Compound, Space group, Case, Method, Remark, Result
periclase (magnesia), -, "vacant Mg lattice site, net charge -2 e", HSE06, a lower structure may have been missed; this charge state may not be the stable one, oxygen–vacancy separation for the 6 closest oxygen atoms 2.23 Å
ZnInGaO4, R3m, "vacancy on Ga's site, ordered model, charge -3", HSE06, its small supercell probably lowers the symmetry; a lower structure may have been missed; this charge state may not be the stable one, oxygen–vacancy separation for the 3 closest oxygen atoms 2.09 Å; d(vac–O) for the 4th nearest O atom 2.10 Å; d(vac–O) for the 5th nearest O atom 2.69 Å
monoclinic HfO2, P21/c, "vacancy on O's site, fourfold O site, charge +2", PBEsol, a lower structure may have been missed; this charge state may not be the stable one, minimum vacancy-to-oxygen distance d_min 2.22 Å; vacancy–O distance (2nd nearest O atom) 2.30 Å; minimum vacancy-to-hafnium distance d_min 2.33 Å; vacancy–Hf distance (2nd nearest Hf atom) 2.34 Å; separation between the vacant lattice site and its 3rd nearest hafnium atom 2.37 Å; d(vac–Hf) for the 4th nearest Hf atom 2.40 Å